DFT results

According to AK13, CsRbLi2SnSe4 (space group No. 3) has a hole effective mass mh* harmonically averaged over directions of 1.892 m0.

According to hybrid DFT (HSE06), ZnCdH2O2F2 (space group No. 6) has a calculated electronic band gap of 4.12 eV.

At the B1WC level, CsTiO6Cl (space group P312) (+1.2% biaxial strain in the (0001) plane) shows a calculated electronic band gap of 2.65 eV.

According to hybrid DFT (HSE06), BaAsH (space group No. 11) has a calculated lowest direct band-gap energy E_dir of 1.287 eV.

According to DFT (r2SCAN), Ga4AlInAs2Sb4 (space group No. 5) has an atomic volume of 27.8 Å3/atom.

According to DFT (PBEsol), K2SnF6 (space group No. 162) has an atomic volume of 17.8 Å3/atom.

According to MACE-MPA-0 (machine-learned potential), GaAlP2 (space group No. 156) (+3% strain applied along the [11-20] axis) has an atomic volume of 21.2 Å3/atom.

According to HSE06+D3(BJ), In4SeS3 (space group No. 8) (+1% (100) biaxial strain) has a calculated electronic band gap of 1.29 eV.